Relaxed structures from a DFT study of the reaction O-H* + Ta(NMe2)5 → O-Ta(NMe2)4* + HNMe2 (first ligand exchange) on Si(100)-(2×1), with one OH and one H on each dimer, and every OH on the same side of the row

They can include metastable forms, forms that only their symmetry keeps from distorting, and reference structures, such as a clean host or a free molecule. Many lattices were held, and may come from another functional. Learned potentials proposed many of the starting structures, and made any amorphous part.

A slab (10 C, 54 H, 5 N, 4 O, 56 Si and 1 Ta atoms), relaxed in r2SCAN+rVV10 with the first 32 atoms held:
130
Lattice="10.8715 0 0 0 10.8715 0 0 0 30" pbc="T T F"
H 0.806 0.806 6.005
H 6.239 0.804 6
H 1.912 1.912 6.005
H 7.35 1.914 6
H 3.524 3.524 6.005
H 8.957 3.522 6
H 4.63 4.63 6.005
H 10.068 4.632 6
H 0.804 6.239 6
H 6.242 6.242 6.005
H 7.348 7.348 6.005
H 1.914 7.35 6
H 3.522 8.957 6
H 8.959 8.959 6.005
H 4.632 10.068 6
H 10.066 10.066 6.005
Si 0 0 6.928
Si 5.436 0 6.928
Si 2.718 2.718 6.928
Si 8.154 2.718 6.928
Si 0 5.436 6.928
Si 5.436 5.436 6.928
Si 2.718 8.154 6.928
Si 8.154 8.154 6.928
Si 4.077 1.359 8.287
Si 9.513 1.359 8.287
Si 1.359 4.077 8.287
Si 6.795 4.077 8.287
Si 4.077 6.795 8.287
Si 9.513 6.795 8.287
Si 1.359 9.513 8.287
Si 6.795 9.513 8.287
Si 8.134 0.024 9.642
Si 5.462 2.698 9.645
Si 10.847 2.738 9.642
Si 8.177 5.405 9.641
Si 2.695 5.458 9.639
Si 0.022 8.137 9.645
Si 5.413 8.175 9.638
Si 2.733 10.853 9.643
Si 1.347 1.357 10.928
Si 4.076 4.08 10.917
Si 6.795 6.789 10.907
Si 9.519 9.527 10.927
Si 6.81 1.366 11.082
Si 9.508 4.063 11.083
Si 1.356 6.79 11.073
Si 4.076 9.516 11.067
Si 2.726 2.707 12.229
Si 5.445 5.43 12.236
Si 8.17 8.134 12.211
Si 10.866 0.011 12.277
Si 5.447 0 12.454
Si 8.172 2.703 12.512
Si 0 5.418 12.466
Si 2.718 8.154 12.459
Si 4.019 1.42 13.705
Si 1.426 3.988 13.713
Si 6.722 4.139 13.729
Si 4.148 6.735 13.706
Si 9.446 6.846 13.703
Si 6.88 9.434 13.67
Si 1.292 9.562 13.721
Si 9.583 1.274 13.818
Si 2.252 0.468 14.922
Si 4.908 3.228 14.918
Si 3.21 4.942 14.907
Si 7.627 5.961 14.903
Si 5.935 7.679 14.914
Si 10.376 8.621 14.922
Si 0.557 2.195 14.99
Si 8.632 10.304 14.982
H 2.672 0.078 16.3
H 7.447 2.117 16.27
H 5.213 2.873 16.334
H 7.964 5.636 16.317
H 10.755 8.204 16.304
H 8.833 3.226 16.4
O 2.705 5.339 16.45
O 5.487 8.121 16.457
O 8.078 10.553 16.505
O 0.258 2.683 16.586
H 6.05 8.803 16.847
H 0.932 3.298 16.932
H 3.256 5.977 16.918
C 8.061 2.707 16.969
H 8.482 0.438 17.057
H 9.974 5.812 17.151
H 10.451 10.802 17.168
H 7.394 3.466 17.403
H 3.198 3.134 17.797
H 0.671 5.242 17.751
H 1.02 9.983 17.787
H 2.342 1.582 17.954
N 8.657 1.848 17.988
C 10.538 5.533 18.055
C 0.05 10.418 18.072
H 6.774 0.919 18.278
H 7.967 5.364 18.439
H 10.295 9.59 18.447
C 2.642 2.482 18.492
H 10.62 6.449 18.666
N 9.866 4.475 18.783
C 7.598 1.341 18.871
Ta 10.403 2.516 19.033
N 0.215 0.594 19.05
N 1.488 3.164 19.052
H 2.568 4.982 19.228
H 3.354 2.188 19.281
C 8.582 4.968 19.259
H 7.984 0.543 19.51
H 7.168 2.123 19.517
H 2.113 10.739 19.648
H 8.014 4.18 19.76
C 1.94 4.304 19.829
H 8.722 5.795 19.973
C 1.143 0.155 20.08
H 1.099 4.879 20.216
H 0.754 10.141 20.606
H 2.552 3.972 20.683
H 1.317 0.945 20.815
N 9.857 2.49 20.941
H 9.535 0.409 21.06
H 10.126 4.546 21.317
C 9.486 1.297 21.688
C 9.852 3.633 21.841
H 8.463 1.392 22.08
H 8.858 3.773 22.291
H 10.154 1.153 22.55
H 10.565 3.476 22.663

A slab (10 C, 54 H, 5 N, 4 O, 56 Si and 1 Ta atoms), relaxed in r2SCAN+rVV10 with the first 32 atoms held:
130
Lattice="10.8715 0 0 0 10.8715 0 0 0 30" pbc="T T F"
H 0.806 0.806 6.005
H 6.239 0.804 6
H 1.912 1.912 6.005
H 7.35 1.914 6
H 3.524 3.524 6.005
H 8.957 3.522 6
H 4.63 4.63 6.005
H 10.068 4.632 6
H 0.804 6.239 6
H 6.242 6.242 6.005
H 7.348 7.348 6.005
H 1.914 7.35 6
H 3.522 8.957 6
H 8.959 8.959 6.005
H 4.632 10.068 6
H 10.066 10.066 6.005
Si 0 0 6.928
Si 5.436 0 6.928
Si 2.718 2.718 6.928
Si 8.154 2.718 6.928
Si 0 5.436 6.928
Si 5.436 5.436 6.928
Si 2.718 8.154 6.928
Si 8.154 8.154 6.928
Si 4.077 1.359 8.287
Si 9.513 1.359 8.287
Si 1.359 4.077 8.287
Si 6.795 4.077 8.287
Si 4.077 6.795 8.287
Si 9.513 6.795 8.287
Si 1.359 9.513 8.287
Si 6.795 9.513 8.287
Si 8.134 0.021 9.641
Si 5.459 2.695 9.646
Si 10.848 2.74 9.641
Si 8.184 5.405 9.641
Si 2.693 5.458 9.638
Si 0.018 8.134 9.647
Si 5.414 8.177 9.635
Si 2.731 10.86 9.645
Si 1.347 1.366 10.935
Si 4.064 4.073 10.917
Si 6.802 6.795 10.9
Si 9.515 9.523 10.93
Si 6.811 1.363 11.079
Si 9.517 4.064 11.087
Si 1.351 6.783 11.076
Si 4.078 9.518 11.062
Si 5.453 5.422 12.205
Si 8.163 8.138 12.227
Si 10.866 0.01 12.269
Si 2.707 2.725 12.256
Si 2.715 8.156 12.443
Si 8.183 2.694 12.502
Si 0.009 5.411 12.49
Si 5.449 10.868 12.455
Si 4.016 1.416 13.695
Si 6.733 4.138 13.698
Si 4.153 6.726 13.657
Si 9.447 6.847 13.712
Si 6.872 9.437 13.699
Si 1.299 9.568 13.711
Si 9.6 1.279 13.81
Si 1.419 3.99 13.786
Si 2.255 0.47 14.921
Si 4.924 3.227 14.883
Si 3.254 4.956 14.908
Si 7.622 5.951 14.895
Si 5.916 7.652 14.898
Si 10.381 8.633 14.913
Si 8.643 10.316 14.981
Si 0.541 2.188 15.077
H 2.709 0.048 16.28
H 5.246 2.889 16.296
H 8.686 3.118 16.31
H 7.935 5.603 16.309
H 10.768 8.246 16.302
O 5.38 8.007 16.444
H 7.268 2.058 16.483
O 2.932 5.429 16.489
O 8.121 10.553 16.524
O 0.215 2.546 16.63
H 0.425 5.104 16.828
H 3.448 6.192 16.778
H 5.931 8.639 16.922
C 7.986 2.686 17.028
H 8.53 0.423 17.062
H 9.906 6.154 17.08
H 10.669 10.866 17.067
H 2.752 1.928 17.501
H 7.419 3.512 17.482
C 10.667 5.556 17.598
H 1.155 9.96 17.744
H 1.885 4.132 17.793
N 8.696 1.896 18.029
C 0.233 10.502 17.999
H 3.939 3.124 18.089
H 0.414 6.273 18.168
C 3.021 2.578 18.333
N 10.04 4.555 18.436
H 8.187 5.557 18.443
H 10.401 9.769 18.428
H 6.889 0.923 18.519
Ta 10.578 2.577 18.568
N 1.92 3.517 18.608
N 0.497 0.723 18.917
C 7.748 1.393 19.019
C 8.924 5.15 19.15
H 3.202 1.962 19.214
H 3.288 4.817 19.582
H 2.327 10.766 19.555
H 8.217 0.639 19.654
H 7.359 2.195 19.668
C 2.293 4.38 19.739
H 8.423 4.412 19.78
H 1.565 5.183 19.845
H 9.239 5.992 19.79
C 1.373 0.256 19.969
H 0.931 10.28 20.518
N 10.325 2.703 20.601
H 1.584 1.053 20.685
H 2.306 3.791 20.657
H 9.915 0.653 20.922
H 10.669 4.766 20.876
C 9.979 1.588 21.473
C 10.426 3.878 21.45
H 9.005 1.772 21.952
H 9.483 4.062 21.99
H 0.332 3.737 22.218
H 10.713 1.465 22.285

A slab (10 C, 54 H, 5 N, 4 O, 56 Si and 1 Ta atoms), relaxed in r2SCAN+rVV10 with the first 32 atoms held:
130
Lattice="10.8715 0 0 0 10.8715 0 0 0 30" pbc="T T F"
H 0.806 0.806 6.005
H 6.239 0.804 6
H 1.912 1.912 6.005
H 7.35 1.914 6
H 3.524 3.524 6.005
H 8.957 3.522 6
H 4.63 4.63 6.005
H 10.068 4.632 6
H 0.804 6.239 6
H 6.242 6.242 6.005
H 7.348 7.348 6.005
H 1.914 7.35 6
H 3.522 8.957 6
H 8.959 8.959 6.005
H 4.632 10.068 6
H 10.066 10.066 6.005
Si 0 0 6.928
Si 5.436 0 6.928
Si 2.718 2.718 6.928
Si 8.154 2.718 6.928
Si 0 5.436 6.928
Si 5.436 5.436 6.928
Si 2.718 8.154 6.928
Si 8.154 8.154 6.928
Si 4.077 1.359 8.287
Si 9.513 1.359 8.287
Si 1.359 4.077 8.287
Si 6.795 4.077 8.287
Si 4.077 6.795 8.287
Si 9.513 6.795 8.287
Si 1.359 9.513 8.287
Si 6.795 9.513 8.287
Si 8.134 0.024 9.642
Si 5.462 2.697 9.645
Si 10.848 2.738 9.643
Si 8.178 5.406 9.641
Si 2.694 5.458 9.639
Si 0.02 8.138 9.646
Si 5.413 8.176 9.638
Si 2.733 10.853 9.643
Si 1.347 1.357 10.93
Si 4.074 4.078 10.916
Si 6.796 6.79 10.907
Si 9.517 9.527 10.929
Si 6.81 1.366 11.083
Si 9.508 4.063 11.083
Si 1.356 6.79 11.074
Si 4.077 9.517 11.067
Si 2.724 2.708 12.233
Si 5.447 5.426 12.229
Si 8.167 8.137 12.215
Si 10.866 0.011 12.278
Si 5.448 0 12.456
Si 8.172 2.704 12.512
Si -0.001 5.419 12.469
Si 2.718 8.155 12.457
Si 4.019 1.42 13.706
Si 1.426 3.989 13.72
Si 6.721 4.139 13.728
Si 4.148 6.731 13.694
Si 9.445 6.849 13.706
Si 6.879 9.436 13.68
Si 1.292 9.562 13.722
Si 9.582 1.275 13.82
Si 2.253 0.465 14.924
Si 4.909 3.228 14.921
Si 3.214 4.946 14.908
Si 7.625 5.962 14.903
Si 5.927 7.673 14.909
Si 10.376 8.622 14.926
Si 0.558 2.191 14.993
Si 8.633 10.308 14.991
H 2.672 0.076 16.302
H 7.447 2.138 16.28
H 5.216 2.875 16.336
H 7.958 5.637 16.318
H 10.755 8.202 16.307
H 8.857 3.218 16.387
O 2.725 5.361 16.451
O 5.449 8.09 16.452
O 8.09 10.564 16.514
O 0.267 2.674 16.593
H 0.951 3.279 16.938
H 3.27 6.021 16.894
H 6.008 8.753 16.876
C 8.081 2.718 16.968
H 8.494 0.453 17.065
H 9.976 5.799 17.146
H 10.465 10.778 17.178
H 7.438 3.494 17.407
H 0.678 5.219 17.719
H 3.191 3.109 17.76
H 1.031 9.964 17.814
H 2.346 1.557 17.969
N 8.67 1.85 17.984
C 10.554 5.523 18.04
C 0.059 10.403 18.089
H 6.779 0.939 18.28
C 2.651 2.471 18.479
H 7.985 5.373 18.472
H 10.302 9.579 18.469
H 10.659 6.444 18.64
N 9.886 4.48 18.794
C 7.602 1.367 18.87
Ta 10.417 2.517 19.033
N 1.503 3.159 19.044
N 0.222 0.59 19.057
H 2.584 4.98 19.181
H 3.379 2.2 19.262
C 8.618 4.998 19.288
H 7.978 0.579 19.527
H 7.174 2.166 19.497
H 2.112 10.728 19.67
H 8.059 4.231 19.83
C 1.966 4.31 19.8
H 8.786 5.847 19.971
C 1.144 0.16 20.097
H 1.13 4.889 20.192
H 2.591 3.989 20.65
H 0.747 10.16 20.641
H 1.325 0.961 20.817
N 9.874 2.497 20.943
H 9.531 0.42 21.058
H 10.175 4.548 21.326
C 9.492 1.306 21.689
C 9.905 3.634 21.85
H 8.471 1.41 22.084
H 8.924 3.781 22.327
H 10.163 1.153 22.547
H 10.636 3.464 22.654

A slab (10 C, 54 H, 5 N, 4 O, 56 Si and 1 Ta atoms), relaxed in r2SCAN+rVV10 with the first 32 atoms held:
130
Lattice="10.8715 0 0 0 10.8715 0 0 0 30" pbc="T T F"
H 0.806 0.806 6.005
H 6.239 0.804 6
H 1.912 1.912 6.005
H 7.35 1.914 6
H 3.524 3.524 6.005
H 8.957 3.522 6
H 4.63 4.63 6.005
H 10.068 4.632 6
H 0.804 6.239 6
H 6.242 6.242 6.005
H 7.348 7.348 6.005
H 1.914 7.35 6
H 3.522 8.957 6
H 8.959 8.959 6.005
H 4.632 10.068 6
H 10.066 10.066 6.005
Si 0 0 6.928
Si 5.436 0 6.928
Si 2.718 2.718 6.928
Si 8.154 2.718 6.928
Si 0 5.436 6.928
Si 5.436 5.436 6.928
Si 2.718 8.154 6.928
Si 8.154 8.154 6.928
Si 4.077 1.359 8.287
Si 9.513 1.359 8.287
Si 1.359 4.077 8.287
Si 6.795 4.077 8.287
Si 4.077 6.795 8.287
Si 9.513 6.795 8.287
Si 1.359 9.513 8.287
Si 6.795 9.513 8.287
Si 8.132 0.021 9.642
Si 5.453 2.692 9.643
Si 10.852 2.739 9.644
Si 8.188 5.41 9.638
Si 2.691 5.459 9.641
Si 0.017 8.129 9.644
Si 5.412 8.179 9.637
Si 2.735 10.863 9.646
Si 1.358 1.372 10.94
Si 4.059 4.067 10.916
Si 6.806 6.798 10.896
Si 9.509 9.51 10.923
Si 6.797 1.359 11.077
Si 9.524 4.074 11.084
Si 1.35 6.787 11.081
Si 4.076 9.522 11.069
Si 5.466 5.409 12.183
Si 8.15 8.145 12.239
Si 0.011 10.856 12.241
Si 2.703 2.738 12.281
Si 2.714 8.16 12.45
Si 5.436 0.002 12.474
Si 8.17 2.705 12.472
Si 0.011 5.42 12.503
Si 4.167 6.71 13.616
Si 9.595 1.272 13.722
Si 4.011 1.433 13.726
Si 6.731 4.135 13.696
Si 9.44 6.858 13.719
Si 6.862 9.443 13.727
Si 1.296 9.569 13.733
Si 1.431 4.021 13.826
Si 2.238 0.485 14.949
Si 4.948 3.225 14.926
Si 3.289 4.985 14.944
Si 7.63 5.938 14.906
Si 5.901 7.631 14.895
Si 10.366 8.641 14.934
Si 0.501 2.169 14.996
Si 8.652 10.358 14.956
H 2.66 0.098 16.324
H 5.339 2.875 16.323
H 7.96 5.555 16.31
H 10.728 8.232 16.322
O 5.26 7.932 16.413
O 3.021 5.572 16.476
O 8.104 10.721 16.475
O 0.01 2.428 16.581
H 10.272 3.176 16.748
H 10.327 5.577 16.717
H 3.582 6.325 16.712
H 8.634 0.433 17.047
H 5.767 8.513 16.99
H 10.686 0.058 17.118
H 0.945 4.731 17.21
H 7.982 3.251 17.509
H 7.037 1.748 17.594
C 0.042 5.213 17.581
H 1.118 9.901 17.72
H 3.295 3.106 17.755
C 0.216 10.458 18.018
H 0.358 6.114 18.132
H 2.661 1.503 18.195
C 7.635 2.461 18.179
N 10.147 4.316 18.428
H 8.42 5.562 18.384
H 10.353 9.711 18.366
C 2.922 2.486 18.587
N 8.754 1.811 18.842
H 6.939 2.921 18.905
H 2.57 5.051 18.948
N 0.509 0.568 19.03
H 7.741 10.806 18.953
C 9.098 5.066 19.097
Ta 10.708 2.474 19.216
N 1.774 3.106 19.214
H 3.76 2.376 19.295
C 8.256 0.663 19.598
H 2.285 10.454 19.635
C 2.152 4.41 19.736
H 8.489 4.426 19.736
H 9.533 5.858 19.731
H 9.076 0.156 20.112
C 1.349 10.856 20.059
H 1.291 4.917 20.179
H 7.522 0.976 20.359
H 2.925 4.306 20.515
H 0.837 10.02 20.563
H 1.617 0.721 20.818
H 8.364 2.814 21.137
N 10.473 2.725 21.173
H 1.643 2.729 21.691
C 9.189 2.869 21.844
C 0.666 2.816 22.161
H 9.134 3.834 22.368
H 9.05 2.079 22.597
H 0.62 3.775 22.698
H 0.564 2.018 22.912

A slab (10 C, 54 H, 5 N, 4 O, 56 Si and 1 Ta atoms), relaxed in r2SCAN+rVV10 with the first 32 atoms held:
130
Lattice="10.8715 0 0 0 10.8715 0 0 0 30" pbc="T T F"
H 0.806 0.806 6.005
H 6.239 0.804 6
H 1.912 1.912 6.005
H 7.35 1.914 6
H 3.524 3.524 6.005
H 8.957 3.522 6
H 4.63 4.63 6.005
H 10.068 4.632 6
H 0.804 6.239 6
H 6.242 6.242 6.005
H 7.348 7.348 6.005
H 1.914 7.35 6
H 3.522 8.957 6
H 8.959 8.959 6.005
H 4.632 10.068 6
H 10.066 10.066 6.005
Si 0 0 6.928
Si 5.436 0 6.928
Si 2.718 2.718 6.928
Si 8.154 2.718 6.928
Si 0 5.436 6.928
Si 5.436 5.436 6.928
Si 2.718 8.154 6.928
Si 8.154 8.154 6.928
Si 4.077 1.359 8.287
Si 9.513 1.359 8.287
Si 1.359 4.077 8.287
Si 6.795 4.077 8.287
Si 4.077 6.795 8.287
Si 9.513 6.795 8.287
Si 1.359 9.513 8.287
Si 6.795 9.513 8.287
Si 8.13 0.026 9.643
Si 5.461 2.696 9.643
Si 10.849 2.738 9.644
Si 8.183 5.403 9.637
Si 2.696 5.456 9.642
Si 0.02 8.137 9.643
Si 5.413 8.177 9.638
Si 2.731 10.856 9.644
Si 1.348 1.361 10.935
Si 4.076 4.072 10.92
Si 6.8 6.787 10.898
Si 9.515 9.526 10.923
Si 6.803 1.368 11.085
Si 9.511 4.064 11.085
Si 1.357 6.793 11.072
Si 4.078 9.522 11.067
Si 2.728 2.707 12.248
Si 5.46 5.42 12.221
Si 8.167 8.132 12.209
Si 10.86 0.01 12.272
Si 5.438 0.007 12.466
Si 8.167 2.707 12.51
Si 0.005 5.422 12.469
Si 2.719 8.161 12.453
Si 4.012 1.423 13.739
Si 1.434 4 13.727
Si 6.728 4.144 13.737
Si 4.16 6.73 13.667
Si 9.448 6.851 13.702
Si 6.871 9.428 13.669
Si 1.296 9.576 13.717
Si 9.582 1.284 13.81
Si 4.922 3.234 14.942
Si 3.23 4.965 14.906
Si 7.641 5.964 14.915
Si 5.926 7.663 14.905
Si 10.388 8.624 14.917
Si 8.638 10.294 14.949
Si 2.223 0.48 14.95
Si 0.534 2.224 15.004
H 2.606 0.047 16.326
H 7.991 5.653 16.332
H 10.757 8.22 16.305
H 5.26 2.886 16.354
O 2.755 5.461 16.425
O 5.404 8.065 16.436
O 8.011 10.496 16.477
O 0.139 2.707 16.561
H 3.304 6.15 16.819
H 8.741 2.059 16.901
H 0.525 3.546 16.862
H 7.703 3.478 16.89
H 5.953 8.712 16.897
H 8.53 0.134 17.114
H 0.435 5.97 17.4
C 8.078 2.658 17.524
H 9.734 5.16 17.623
H 3.134 1.698 17.668
H 2.434 3.332 17.695
H 7.198 2.052 17.803
H 10.191 9.77 17.965
C 10.601 5.567 18.145
H 0.819 10.711 18.137
C 2.756 2.501 18.322
N 8.776 3.155 18.681
H 7.628 4.941 18.723
C 10.794 10.375 18.661
H 10.265 6.425 18.754
H 3.621 2.857 18.908
H 2.276 5.447 18.862
N 0.355 4.543 18.965
H 8.186 10.461 19.007
N 10.046 0.637 19.167
N 1.7 2.038 19.191
Ta 10.616 2.613 19.37
C 7.958 4.122 19.385
H 0.232 9.688 19.469
H 2.713 0.21 19.577
C 1.54 5.102 19.6
C 8.777 0.185 19.721
H 7.047 3.649 19.789
H 8.173 1.035 20.047
C 2.236 1.05 20.109
H 2.017 4.364 20.248
H 8.501 4.569 20.22
H 1.268 5.974 20.217
H 8.938 10.4 20.593
H 1.457 0.633 20.75
H 3.005 1.499 20.759
N 10.403 2.784 21.335
H 10.426 4.891 21.377
H 10.358 0.719 21.751
C 10.377 4.044 22.06
C 10.32 1.675 22.269
H 9.455 4.129 22.656
H 9.383 1.717 22.845
H 0.354 4.112 22.759
H 0.278 1.71 22.991

A slab (10 C, 54 H, 5 N, 4 O, 56 Si and 1 Ta atoms), relaxed in r2SCAN+rVV10 with the first 32 atoms held:
130
Lattice="10.8715 0 0 0 10.8715 0 0 0 30" pbc="T T F"
H 0.806 0.806 6.006
H 6.239 0.804 6
H 1.912 1.912 6.006
H 7.35 1.914 6
H 3.524 3.524 6.006
H 8.957 3.522 6
H 4.63 4.63 6.006
H 10.068 4.632 6
H 0.804 6.239 6
H 6.242 6.242 6.006
H 7.348 7.348 6.006
H 1.914 7.35 6
H 3.522 8.957 6
H 8.959 8.959 6.006
H 4.632 10.068 6
H 10.066 10.066 6.006
Si 0 0 6.928
Si 5.436 0 6.928
Si 2.718 2.718 6.928
Si 8.154 2.718 6.928
Si 0 5.436 6.928
Si 5.436 5.436 6.928
Si 2.718 8.154 6.928
Si 8.154 8.154 6.928
Si 4.077 1.359 8.287
Si 9.513 1.359 8.287
Si 1.359 4.077 8.287
Si 6.795 4.077 8.287
Si 4.077 6.795 8.287
Si 9.513 6.795 8.287
Si 1.359 9.513 8.287
Si 6.795 9.513 8.287
Si 8.13 0.02 9.643
Si 5.46 2.688 9.641
Si 10.849 2.741 9.64
Si 8.175 5.419 9.646
Si 2.695 5.457 9.638
Si 0.015 8.136 9.643
Si 5.417 8.178 9.643
Si 2.745 10.851 9.646
Si 1.358 1.362 10.918
Si 4.077 4.07 10.908
Si 6.801 6.809 10.928
Si 9.5 9.51 10.93
Si 6.791 1.345 11.084
Si 9.509 4.07 11.075
Si 1.36 6.799 11.067
Si 4.092 9.52 11.083
Si 2.729 2.709 12.235
Si 5.45 5.418 12.213
Si 0.008 10.861 12.231
Si 8.148 8.164 12.279
Si 8.153 2.7 12.47
Si 0.001 5.435 12.457
Si 2.73 8.154 12.456
Si 5.455 10.858 12.513
Si 9.582 1.27 13.719
Si 4.006 1.422 13.731
Si 1.431 4.015 13.701
Si 6.726 4.13 13.704
Si 4.162 6.717 13.675
Si 9.447 6.843 13.721
Si 1.302 9.575 13.706
Si 6.865 9.428 13.82
Si 2.193 0.51 14.921
Si 0.497 2.226 14.91
Si 4.909 3.244 14.907
Si 3.214 4.96 14.914
Si 7.657 5.902 14.923
Si 10.409 8.618 14.923
Si 5.915 7.587 14.986
Si 8.713 10.344 14.991
H 2.501 0.156 16.336
H 5.244 2.918 16.321
H 8.034 5.477 16.303
H 10.829 8.228 16.3
H 4.72 10.278 16.313
H 6.113 0.507 16.424
O 0.006 2.636 16.453
O 2.747 5.389 16.456
O 5.367 7.84 16.509
O 8.422 10.832 16.59
H 9.106 0.566 16.934
H 0.549 3.295 16.9
H 3.313 6.054 16.87
C 5.351 10.858 17.005
H 7.271 3.067 17.148
H 7.772 8.094 17.123
H 5.779 8.592 17.063
H 4.698 0.745 17.46
H 8.848 2.506 17.732
H 0.514 0.404 17.766
H 9.177 7.224 17.758
H 10.535 9.722 17.935
C 7.847 2.798 18.047
C 8.218 7.691 18.032
N 5.965 9.986 18.002
H 4.088 9.05 18.316
H 7.559 6.884 18.395
H 5.288 2.638 18.481
C 10.836 10.625 18.466
H 7.934 3.719 18.648
N 7.187 1.744 18.793
C 4.921 9.471 18.898
N 9.683 0.434 19.029
N 8.409 8.732 19.015
Ta 7.727 10.655 19.023
H 10.766 2.252 19.192
C 5.915 2.245 19.292
H 0.681 10.337 19.252
H 5.318 8.671 19.527
H 10.304 7.979 19.589
H 4.5 10.25 19.554
H 5.354 1.462 19.809
C 10.14 1.577 19.799
H 6.073 3.076 19.999
C 9.342 8.277 20.033
H 9.301 2.155 20.188
H 8.949 7.396 20.564
H 10.756 1.249 20.653
H 9.534 9.063 20.768
N 7.204 10.62 20.937
H 6.887 8.538 21.046
H 7.488 1.8 21.326
C 6.838 9.422 21.679
C 7.215 0.884 21.846
H 5.816 9.511 22.075
H 6.227 1.027 22.309
H 7.51 9.275 22.537
H 7.936 0.718 22.659

A slab (8 C, 47 H, 4 N, 4 O, 56 Si and 1 Ta atoms), relaxed in r2SCAN+rVV10 with the first 32 atoms held:
120
Lattice="10.8715 0 0 0 10.8715 0 0 0 30" pbc="T T F"
H 0.806 0.806 6.005
H 6.239 0.804 6
H 1.912 1.912 6.005
H 7.35 1.914 6
H 3.524 3.524 6.005
H 8.957 3.522 6
H 4.63 4.63 6.005
H 10.068 4.632 6
H 0.804 6.239 6
H 6.242 6.242 6.005
H 7.348 7.348 6.005
H 1.914 7.35 6
H 3.522 8.957 6
H 8.959 8.959 6.005
H 4.632 10.068 6
H 10.066 10.066 6.005
Si 0 0 6.928
Si 5.436 0 6.928
Si 2.718 2.718 6.928
Si 8.154 2.718 6.928
Si 0 5.436 6.928
Si 5.436 5.436 6.928
Si 2.718 8.154 6.928
Si 8.154 8.154 6.928
Si 4.077 1.359 8.287
Si 9.513 1.359 8.287
Si 1.359 4.077 8.287
Si 6.795 4.077 8.287
Si 4.077 6.795 8.287
Si 9.513 6.795 8.287
Si 1.359 9.513 8.287
Si 6.795 9.513 8.287
Si 8.131 0.025 9.639
Si 5.456 2.704 9.643
Si 10.847 2.741 9.641
Si 8.17 5.414 9.646
Si 2.696 5.459 9.642
Si 0.027 8.129 9.639
Si 5.416 8.172 9.643
Si 2.74 10.846 9.644
Si 1.354 1.358 10.915
Si 4.079 4.088 10.928
Si 6.786 6.79 10.933
Si 9.515 9.511 10.907
Si 6.798 1.368 11.071
Si 9.509 4.074 11.078
Si 1.361 6.792 11.078
Si 4.079 9.503 11.076
Si 2.723 2.712 12.225
Si 8.174 8.142 12.226
Si 10.87 10.862 12.232
Si 5.429 5.439 12.276
Si 8.156 2.715 12.484
Si 0.005 5.425 12.47
Si 2.729 8.136 12.482
Si 5.449 10.868 12.453
Si 9.583 1.276 13.726
Si 4.018 1.418 13.692
Si 1.431 3.994 13.711
Si 6.729 4.141 13.746
Si 9.452 6.853 13.721
Si 6.884 9.444 13.69
Si 1.297 9.571 13.701
Si 4.134 6.722 13.787
Si 2.229 0.492 14.894
Si 0.511 2.199 14.941
Si 4.916 3.206 14.922
Si 7.634 5.968 14.929
Si 5.944 7.694 14.948
Si 10.38 8.653 14.914
Si 8.663 10.347 14.949
Si 3.203 4.901 14.98
H 2.637 0.105 16.275
H 5.225 2.823 16.334
H 7.986 5.65 16.345
H 10.74 8.309 16.325
H 8.687 3.153 16.431
O 0.113 2.588 16.468
O 2.815 5.273 16.546
O 5.566 8.194 16.491
O 8.182 10.643 16.514
H 10.359 4.935 16.678
H 6.144 8.893 16.822
H 7.3 2.144 16.873
H 8.677 0.454 17.017
H 2.16 4.71 16.999
H 0.567 6.225 17.227
C 8.097 2.783 17.27
C 10.768 5.425 17.563
H 7.611 3.641 17.761
H 1.532 9.998 17.942
H 9.938 5.9 18.112
H 3.361 0.838 18.247
N 8.937 2.035 18.208
Ta 0.018 2.539 18.446
N 0.616 4.466 18.402
H 10.761 10.433 18.444
N 1.314 1.09 18.688
C 0.95 10.557 18.688
H 7.359 0.795 18.839
H 2.932 2.407 18.946
C 2.712 1.335 18.981
H 2.087 5.818 19.06
C 8.106 1.475 19.27
C 1.316 5.156 19.478
H 1.132 10.097 19.672
H 7.56 2.26 19.813
H 8.711 0.915 19.985
H 2.983 0.963 19.982
H 1.797 4.442 20.148
H 0.63 5.778 20.072
H 9.345 4.29 20.217
N 10.653 2.651 20.464
C 9.77 3.667 21.011
H 0.963 1.058 21.142
C 0.295 1.824 21.531
H 8.936 3.214 21.568
H 10.302 4.327 21.711
H 10.351 1.324 22.08
H 0.847 2.424 22.272
